Simulation summary

Crystal & Symmetry & Case & Theory & Result \\
\hline
Sr₂AuO₂Cl & R-3m & - & DFT-PBEsol & calculated band gap 2.6 eV \\
RbMgAsBr3Cl3 & P1 & - & DFT-PBEsol & formation energy -1.3 eV per atom \\
Hg₂AsI₂ & P-1 & under 8 GPa pressure & rVV10 & volume 28 Å³ per atom \\
CrGe & P213 & +1.5% biaxial strain in the (001) plane & rev-vdW-DF2 & density of states within about 0.2 eV of the Fermi level 1.009 states/eV per atom; spin polarisation near the Fermi level 40.03 %; largest spin moment on one atom 1.065 μB \\